MACE-MPA-0 (machine-learned potential) run on CsKFe4As4 (Cmmm), uniaxially strained by -2.25% along [100] finished: energy difference ΔE with respect to the unstrained lattice = 3.028 meV atom⁻¹, uniaxial tensile stress (negative in compression) = -2.061 GPa
MACE-MPA-0 (machine-learned potential) run on TiNbO4 (I-4m2), +3% uniaxial strain along [001] finished: energy difference ΔE with respect to the unstrained lattice = 3.763 meV atom⁻¹, uniaxial tensile stress (negative in compression) = 3.133 GPa
PET-MAD-S 1.6 (machine-learned potential) run on PtNiSi2 (Pmn2_1), under biaxial strain of -1% in the (001) plane finished: energy difference ΔE with respect to the unstrained lattice = 1.931 meV atom⁻¹, average in-plane stress (tensile positive) = -2.371 GPa
revPBE+D3(BJ) run on Ba2PCl (R-3m), -0.8% uniaxial strain along [11-20] finished: energy difference ΔE with respect to the unstrained lattice = 0.284 meV atom⁻¹, uniaxial tensile stress (negative in compression) = -0.331 GPa
MACE-MPA-0 (machine-learned potential) run on ReMoO6 (P4/mmm), +2% uniaxial strain along [100] finished: energy difference ΔE with respect to the unstrained lattice = 8.523 meV atom⁻¹, uniaxial tensile stress (negative in compression) = 9.498 GPa
PBE+D3(BJ) run on Nb2Mo2SSe7 (P3m1), uniaxially strained by +1.6% along [1-100], zero transverse strain finished: energy difference ΔE with respect to the unstrained lattice = 2.416 meV atom⁻¹, uniaxial tensile stress (negative in compression) = 2.581 GPa
rigid-ion Morse (force field) run on SnSiO4 (P2), ε_biax = +2% in the (001) plane, all other strains zero finished: energy difference ΔE with respect to the unstrained lattice = 1.150 meV atom⁻¹, average in-plane stress (tensile positive) = 0.535 GPa
EAM (force field) run on G-phase Zr6Co7Al16, uniaxially strained by -1% along [001] finished: energy difference ΔE with respect to the unstrained lattice = 0.177 meV atom⁻¹, uniaxial tensile stress (negative in compression) = -0.353 GPa
vdW-DF-C09 run on MgZn2S2Se (P3m1), ε_biax = +3% in the (0001) plane, all other strains zero finished: energy difference ΔE with respect to the unstrained lattice = 17.39 meV atom⁻¹, average in-plane stress (tensile positive) = 3.867 GPa
CHGNet 0.3.0 (machine-learned potential) run on ZrN (P6_3/mmc), under biaxial strain of -1% in the (0001) plane finished: energy difference ΔE with respect to the unstrained lattice = 3.057 meV atom⁻¹, average in-plane stress (tensile positive) = -3.580 GPa
PET-OMat-S (machine-learned potential) run on corundum V2O3 (R-3c), +1.5% [11-20]/[1-100] shear strain finished: energy difference ΔE with respect to the unstrained lattice = 0.410 meV atom⁻¹, tangential stress = 0.878 GPa
PET-MAD-S 1.6 (machine-learned potential) run on Mg6CdZnO8 (P4/mmm), under biaxial strain of +1.5% in the (001) plane finished: energy difference ΔE with respect to the unstrained lattice = 4.012 meV atom⁻¹, average in-plane stress (tensile positive) = 4.129 GPa
GGA-PBEsol run on perovskite KMgF3 (Pm-3m), -1.5% uniaxial strain along [110] finished: energy difference ΔE with respect to the unstrained lattice = 1.288 meV atom⁻¹, uniaxial tensile stress (negative in compression) = -1.813 GPa
PET-OMat-S (machine-learned potential) run on V2MnCoAs2 (R3m), ε_biax = -4.5% in the (11-20) plane, all other strains zero finished: energy difference ΔE with respect to the unstrained lattice = 78.31 meV atom⁻¹, average in-plane stress (tensile positive) = -22.34 GPa
GGA-PBEsol run on MgZnO2 (C2/m), uniaxially strained by -3.6% along [100] finished: energy difference ΔE with respect to the unstrained lattice = 11.08 meV atom⁻¹, uniaxial tensile stress (negative in compression) = -9.755 GPa
r²SCAN run on Sn2BiNbO6, sheet, isotropic in-plane strain of +3.2% (remark: doubtful) finished: energy difference ΔE with respect to the unstrained lattice = 19.72 meV atom⁻¹
GGA-PBEsol run on PbNb2O6 (R3), under biaxial strain of +1% in the (0001) plane finished: energy difference ΔE with respect to the unstrained lattice = 1.420 meV atom⁻¹, average in-plane stress (tensile positive) = 2.066 GPa
LAK run on GaAl3N4 (P3m1), uniaxially strained by +1.6% along [0001], zero transverse strain finished: energy difference ΔE with respect to the unstrained lattice = 3.302 meV atom⁻¹, uniaxial tensile stress (negative in compression) = 6.568 GPa
LDA run on Pb2ZrTiO6 (P4mm), ε_biax = +2.4% in the (001) plane, all other strains zero finished: energy difference ΔE with respect to the unstrained lattice = 15.21 meV atom⁻¹, average in-plane stress (tensile positive) = 7.519 GPa
LDA run on CuHFCl (R3m), under biaxial strain of -1% in the (0001) plane finished: energy difference ΔE with respect to the unstrained lattice = 0.947 meV atom⁻¹, average in-plane stress (tensile positive) = -0.992 GPa
PET-MAD-S 1.6+D3(BJ) (machine-learned potential) run on ScTaCl8 (P2), +6.75% [010]/[100] shear strain finished: energy difference ΔE with respect to the unstrained lattice = 4.399 meV atom⁻¹, tangential stress = 0.808 GPa
GGA-PBE run on ZrSiO4 (P6_3mc), under biaxial strain of +3% in the (0001) plane finished: energy difference ΔE with respect to the unstrained lattice = 16.02 meV atom⁻¹, average in-plane stress (tensile positive) = 3.796 GPa
PET-OMat-S+D3(BJ) (machine-learned potential) run on SnSiGe2 (Cm), uniaxially strained by +1% along [100] finished: energy difference ΔE with respect to the unstrained lattice = 0.790 meV atom⁻¹, uniaxial tensile stress (negative in compression) = 1.021 GPa
rigid-ion Morse (force field) run on Sr2SnTiO6 (I4/m), under biaxial strain of -0.5% in the (100) plane (remark: doubtful) finished: energy difference ΔE with respect to the unstrained lattice = 0.655 meV atom⁻¹, average in-plane stress (tensile positive) = -1.661 GPa